Calculated properties

CdV2S6 (cadmium vanadium sulfide) (C2/m, no. 12), on the lattice of MnV2S6
functional: r2SCAN+D3(BJ)
remark: doubtful
electronic DOS in a window of about ±0.2 eV centered on the Fermi energy: 0.386 states/eV per atom

intermetallic IrPtNi2Al4 (R-3m, no. 166)
functional: HSE06
electronic DOS in a window of about ±0.2 eV centered on the Fermi energy: 0.291 states/eV per atom

CrRh2Te4 (C2/m), -2% biaxial strain in the (100) plane
functional: r2SCAN
electronic DOS in a window of about ±0.2 eV centered on the Fermi energy: 0.472 states/eV per atom
spin polarization near E_F: -7.91 %
maximum site-projected spin moment: 3.346 μ_B

WRu3CoSi5 (tungsten ruthenium cobalt silicide) (P4mm, no. 99), +2.4% biaxial strain in the (001) plane
functional: HSE12s
electronic DOS in a window of about ±0.2 eV centered on the Fermi energy: 0.399 states/eV per atom
elastic strain energy: 22.25 meV per atom
mean in-plane stress (negative in compression): 11.30 GPa